Calculated properties

- Mg2FeCoGe2 (space group P-4m2): DFT-r2SCAN volume 15.9 Å³ per atom